Simulation summary

Calculations on H in an interstitial position in ScAl<sub>7</sub>O<sub>12</sub> (R3) with r2SCAN yield a single-atom hydrogen binding energy in the host of -3.54 eV, a V(host + one H atom) − V(host) of 2.7 Å3 and a change in total magnetic moment of the cell on adding one H atom of 1 μ_B. With r2SCAN, we obtain for the Tb<sub>3</sub>Cu<sub>3</sub>AlSi<sub>2</sub> (011) surface (Cmc2<sub>1</sub>) a γ<sub>surf</sub> of 1.34 J m⁻². Calculations on the ZrNbC<sub>2</sub> (10-14) surface (R-3m) with r2SCAN yield a γ<sub>surf</sub> of 1.58 J m⁻². With r2SCAN, we obtain for the silicon disulfide (110) surface (Pn-3m) an ionization potential of 6.56 eV. Calculations on RbNaLi6Si8O20 (C2/m) with r²SCAN+rVV10 yield a calculated band gap E<sub>g</sub> of 4.73 eV. With HSE06, we obtain for Cu<sub>3</sub>PSe<sub>2</sub>S<sub>2</sub> (Pmn2<sub>1</sub>) a calculated minimum vertical gap between the valence and conduction bands of 1.79 eV, a calculated electronic band gap E<sub>g</sub> with SOC included of 1.77 eV, a crystallographic density D<sub>x</sub> of 4.81 g/cc and an E<sub>compound</sub> − E<sub>competing</sub> phases of 20 meV atom⁻¹. With r2SCAN, we obtain for SrPd4B (P6/mmm) a total magnetic moment per atom of 0.00 μB/atom. Calculations on ordered Mg<sub>0.75</sub>Zn<sub>0.25</sub>O (Pmn2<sub>1</sub>) with HSE06 yield an average volume per atom of 11.8 Å³/atom. With PBEsol, we obtain for scandium monoxide (Fm-3m) a total magnetic moment per atom of 0.00 μB/atom. Calculations on K<sub>6</sub>Pd<sub>3</sub>Br<sub>4</sub>Cl<sub>8</sub> (Amm2) with r²SCAN+rVV10 yield a shear modulus of 10 GPa and an E of 24 GPa. Calculations on V<sub>2</sub>W<sub>4</sub>O<sub>17</sub> (P1) with r2SCAN yield a K<sub>0</sub> of 55 GPa. With r2SCAN, we obtain for MgRu<sub>30</sub>Zn<sub>4</sub>Si (C2/m) an average volume per atom of 13.6 Å³/atom. With RPBE, we obtain for the YbSc<sub>4</sub>O<sub>6</sub> (130) surface (Cmcm) a RPBE E<sub>ads</sub>(N<sub>2</sub>, molecular) of -0.81 eV. With r2SCAN, we obtain for CuBS<sub>2</sub> (P4<sub>1</sub>2<sub>1</sub>2) a total magnetic moment per atom of 0.00 μB/atom. Calculations on NaLa<sub>3</sub>O<sub>5</sub> (R-3m) with r2SCAN yield a formation energy of -3.30 eV/atom. With a learned potential, on a structure that the potential relaxed and DFT didn't, we obtain for LuIrIn (P-62m) a volume after relaxation with a machine-learning interatomic potential instead of DFT of 20.11 Å³/atom, a formation energy from a machine-learning potential on its own relaxed structure without DFT relaxation of -0.748 eV/atom and a ΔE<sub>MLIP</sub> vs. competing phases (MLIP-relaxed, not DFT-relaxed) of 5 meV atom⁻¹. With r²SCAN+rVV10, we obtain for Rb<sub>2</sub>MgSiS<sub>4</sub> (I-42m) a formation energy of -1.37 eV/atom. With r²SCAN, against HSE06's band edges, we obtain for Li on Zn's site in ZnUO4 (P21/c) a depth of the donor charge transition level from the CBM of 3.02 eV, an acceptor energy level E<sub>A</sub> measured from the top of the valence band of 0.57 eV and a deepest defect energy level (above the VBM or below the CBM, whichever is closer) of 0.57 eV. Calculations on Cl in an interstitial position in calcium metagermanate (R-3) with r²SCAN, against HSE06's band edges yield a depth of the donor charge transition level from the CBM of 3.09 eV, an acceptor energy level E<sub>A</sub> measured from the top of the valence band of 2.69 eV and a deepest defect energy level (above the VBM or below the CBM, whichever is closer) of 2.69 eV. With r2SCAN, we obtain for PrMnB<sub>4</sub> (Pbam) an average volume per atom of 10.7 Å³/atom. With r²SCAN+rVV10, we obtain for Bi<sub>2</sub>GaZrVO<sub>9</sub> (P1) a formation energy of -2.29 eV/atom. Calculations on the (010) surface of Pd5Au4Al (Cmmm) with PBEsol yield a γ<sub>surf</sub> of 1.21 J m⁻². With r2SCAN, we obtain for PtIrO<sub>4</sub> (Cmmm) a crystallographic density D<sub>x</sub> of 11.56 g/cc, an E<sub>compound</sub> − E<sub>competing</sub> phases of 29 meV atom⁻¹, an E<sub>coh</sub> per atom of 4.79 eV/atom and a DOS at the Fermi level of 0.32 per eV per atom. With r2SCAN, we obtain for a neutral O vacancy in LiBTeO5 (P21/c) (O-rich) a ΔE<sub>f</sub> of 2.27 eV.